[DLPNO-CCSD(T)/CBS//B3LYP-D4 plus ωB97M-V/SMD solvation] aqueous Si-N scission of Si(NH2)2(OH)-NH2 (SiN cluster model) by 2 HF, 3 further explicit waters, etchant at 1 mol/L, its parts already together, a second alternative to the lowest path found, associative path (remark: this method missed its lab check; ωB97M-V's Si-N barriers are far below those from measured etch rates): overall free-energy barrier ΔG‡ (25 °C, largest climb from the reactants or any earlier minimum) = 51.9 kJ mol⁻¹
[hybrid DFT (HSE06)] alpha-quartz SiO2, Si-site Pb, charge -1, spin 1/2, about C1 symmetry, nucleus: O with 2 Si at 1.59 to 1.60 Å, 4.52 Å from the atom with the most spin: integrated p spin density inside the atomic PAW sphere = 0.007 electrons
[rev-vdW-DF2] overall reaction Ni(PF3)4(g) + 2 SiH3N(CH3)2(g) = NiSi2(s) + 2 HN(CH3)2(g) + 4 PF3(g) + 2 H2(g) (remark: this method missed its lab check, putting depositions too far uphill): ΔEel for the reaction = 1.01 eV, ΔG_rxn (200 °C, each gas at 1 bar) = -2.50 eV, ΔG_rxn (300 °C, each gas at 1 bar) = -3.19 eV, ΔG_rxn (400 °C, each gas at 1 bar) = -3.87 eV
[binary-encounter-Bethe (BEB) theory on G0W0 levels//ωB97X-D3(BJ)] gaseous VBr4, name: vanadium tetrabromide (remark: not checked against measurements): total EI cross section (70 eV) = 20.1 Å², total EI cross section (100 eV) = 19.0 Å², total EI cross section (200 eV) = 14.5 Å², total EI cross section (500 eV) = 8.27 Å², total EI cross section (1000 eV) = 4.96 Å²
[DFT (r2SCAN)] amorphous In-Ga-Zn-O (In:Ga:Zn = 3:1:1), O atom (bonded to 4 In; 2.36 Å from the defect) at an O vacancy with one H 2.9 Å away (charge -1; as H on metal; the missing O was bonded to 2 In, 1 Ga and 1 Zn; the metals nearest to the vacant site are In at 1.4 Å, Ga at 1.7 Å, In at 2.5 Å, Zn at 2.5 Å and In at 3.6 Å) (remark: such values missed their lab check; a learned potential made the glass; metals trap two of the electrons, and in HSE06 such forms are almost never as stable as charge +1): ¹⁷O quadrupolar coupling constant C_Q = 2.21 MHz, asymmetry parameter of the nuclear quadrupole interaction = 0.80
[PBEsol at r2SCAN's lattice] baddeleyite-type HfO2, complex formed by O-site S and Hf-site Ti, charge +4, at a 3-fold site of O, C1 symmetry, local vibrational mode: the highest of 2, mainly a stretch of O-S (remark: its lab check passed, but had no case like this): harmonic frequency = 900 cm⁻¹
[DFT (r2SCAN)] glassy Ga2O3, Ga atom (bonded to 4 O; 2.25 Å from the defect) at interstitial H (charge -1; as a hydroxyl; nearest metals Ga at 2.3 Å, Ga at 2.5 Å, Ga at 2.7 Å, Ga at 2.8 Å and Ga at 3.0 Å) (remark: such values missed their lab check; a learned potential made the glass; metals trap two of the electrons; includes a lasting rearrangement of the glass): nuclear quadrupole coupling constant C_Q of ⁷¹Ga = -24.6 MHz, asymmetry parameter of the nuclear quadrupole interaction = 0.74
[RPBE + transition-state theory with a kT/h prefactor] a C dangling bond (backed by three Si) near the interface of SiO2 on the polar faces of 4H-SiC, 0.8 Å into the 4H-SiC from interface 2, the C face, (000-1), of 4H-SiC against SiO2, total charge 0, reaction: C• + NH3 → C-NH2 + H (remark: one path at one site in one model; not checked against measurements): log10 of the ZPE-corrected forward rate constant in s⁻¹ at 125 °C = -5.9, log10 of the ZPE-corrected forward rate constant in s⁻¹ at 400 °C = 2.0, log10 k_−1 (k_−1 in s⁻¹, reverse step, ZPE-corrected) at 125 °C = 3.6, log10 k_−1 (k_−1 in s⁻¹, reverse step, ZPE-corrected) at 400 °C = 7.7